Simulation summary

According to hybrid DFT (HSE06), MgMnMo2O8 in P2 (1/1 superlattice) has a theoretical band gap of 2.0 eV.
According to PBEsol+SOC, HfMn4Zn in F-43m has a theoretical band gap of 0.0 eV.
At the DFT-PBEsol level, A15 V3Sn shows a theoretical band gap of 0.0 eV. In the lab, it shows a band gap of 0 eV (A15, a metal, no gap).
According to TPSSh, Cs2KCu3AsP in R3m has a theoretical band gap of 2.0 eV.
According to HSE06+D3(BJ), 2H-CrS2 in P63/mmc has a theoretical band gap of 1.1 eV.
At the DFT-PBEsol level, Ti4CO2N in P4/mmm (1/1 superlattice) shows a theoretical band gap of 0.0 eV.
At the AM05+U level, Sr2FeCuO4 in Amm2 (1/1 superlattice) shows a theoretical band gap of 0.0 eV.
At the DD-r2SCANH level, Rb2SrCaP2 in P-4m2 shows a theoretical band gap of 2.5 eV.
At the mBJ level, Na2Sr2ZnHgBi2 in P-4m2 (1 + 1 superlattice) shows a theoretical band gap of 0.5 eV.
At the hybrid DFT (HSE06) level, Sc2Ir4SnGe in P4/nmm (2/2 superlattice) shows a theoretical band gap of 0.0 eV.
At the DFT-PBEsol level, PbMgSnTe3 in P3m1 (remark: doubtful: the gap is so narrow that the bands may be crossed or inverted) shows a theoretical band gap of 0.0 eV.
At the HSE12 level, HfZrNi2Ge4 in P4mm shows a theoretical band gap of 0.0 eV.
According to PBEsol+SOC, CsCl-type VRu has a theoretical band gap of 0.0 eV. As measured, VRu (Pm-3m) has a band gap of 0 eV (CsCl type, a metal, no gap).
At the DFT (r2SCAN) level, Cr2HfZrTa2C6 in Pmn21 (2 + 2 superlattice) (remark: not the ground state) shows a theoretical band gap of 0.0 eV.
According to DFT (r2SCAN), Ti4Zn2ON in C2/m (2/2 superlattice) has a theoretical band gap of 0.0 eV.
According to HISS, BaSrMg2Co2Ga4 in P4/mmm (2/2 superlattice) has a theoretical band gap of 0.0 eV.